DFT results

At the r2SCAN on r2SCAN+rVV10 geometries level, a surface O atom (bonded to 2 Hf, and to Hf of the adsorbate; 0.2 Å below the adsorbate-free surface's top heavy atom) beside the adsorbed product of the step O-H* + (O)2Hf(NMe2)2* → (O)3Hf(NMe2)* + HNMe2 (earlier: Hf(NMe2)4 binds at O-H and loses NMe2 as HNMe2, then the grafted group loses NMe2 as HNMe2 to another O-H) on hydroxylated monoclinic HfO2(001), with 7.6 bridging OH per nm² (coverage 0.95 per nm²) (remark: the product may have lower forms) shows a Bader effective charge of oxygen in the ground state of -1.32 e and a net Bader charge of the core-ionized oxygen atom, core-hole charge included of -0.80 e.
At the r2SCAN on r2SCAN+rVV10 geometries level, an O atom (in O2; bonded to O; accepting an H bond from N) of reacted O3 (split into H2NO (with NH2 from the slab, with no bond to the surface) and O2 (on Si)) on NH₂-terminated α-cristobalite SiO₂(101) (4.9 NH₂/nm²) (coverage = 0.61/nm2) (remark: one of several forms of this termination; the surface is metastable, as it has a lower form; other products may be lower; less sure, as electrons probably drifted into a level that the hole pulls down) shows a net Bader charge of the core-ionized oxygen atom, core-hole charge included of -0.13 e and an adsorbate Bader electron gain in the core-hole state (overstates charge transfer) of 0.51.
According to r2SCAN on r2SCAN+rVV10 geometries, a surface O atom (bonded to Zn, and to Si of the adsorbate; 0.6 Å above the adsorbate-free surface's top heavy atom) beside the adsorbed product of the step SiCl3* → SiCl2* + Cl* (earlier: Si2Cl6 dissociates at its bond to SiCl3; SiCl3 = trichlorosilyl) on bare wurtzite ZnO(10-10) (coverage 0.75 per nm²) (remark: the product may have lower forms) has a Bader effective charge of oxygen in the ground state of -1.46 e and a net Bader charge of the core-ionized oxygen atom, core-hole charge included of -0.86 e.
According to r2SCAN on r2SCAN+rVV10 geometries, a surface O atom (bonded to H and 2 Ti; 1.2 Å below the adsorbate-free surface's top heavy atom) beside intact adsorbed SiF4 on hydroxylated anatase TiO₂(001) surface (4.7 terminal OH/nm²) (coverage = 0.78/nm2) (remark: the real surface's full reconstruction is left out) has a Bader effective charge of oxygen in the ground state of -1.25 e and a net Bader charge of the core-ionized oxygen atom, core-hole charge included of -0.82 e.
According to r2SCAN, a defect pair of a silicon-for-gallium substitution and a lithium-for-gallium substitution (Si_{Ga}–Li_{Ga}) in β-gallium oxide (charge -1, on the Ga site with 4 O at 1.84 to 1.87 Å and the Ga site with 6 O at 1.94 to 2.07 Å, atom: O with 1 Si at 1.68 Å and 2 Ga at 2.05 to 2.22 Å, 1.7 Å from the defect) has a ground-state partial charge on oxygen from Bader analysis of -1.51 e and an O Bader charge variation ΔQ with respect to the perfect lattice of -0.20 e.
According to r2SCAN on r2SCAN+rVV10 geometries, an O atom (bonded to C, and to 2 La of the surface) of intact adsorbed acetic acid on unfunctionalized (0001) face of hexagonal La₂O₃ (coverage = 0.83/nm2) (remark: at best metastable, as a reacted form is lower; a little less sure, as it converged slowly) has a net Bader charge of the core-ionized oxygen atom, core-hole charge included of -0.75 e and an adsorbate Bader electron gain in the core-hole state (overstates charge transfer) of 0.29.
According to r2SCAN on r2SCAN+rVV10 geometries, a surface O atom (bonded to H and Si, and to Zr of the adsorbate; donating an H bond to Cl; level with the adsorbate-free surface's top heavy atom) beside reacted ZrCl4 (split into Cl3Zr (on O) and Cl (with no bond to the surface)) on Si(111) slab with every first-layer Si terminated by a single OH (coverage = 0.87/nm2) (remark: an idealized termination; other products may be lower) has a Bader effective charge of oxygen in the ground state of -1.48 e and a net Bader charge of the core-ionized oxygen atom, core-hole charge included of -0.90 e.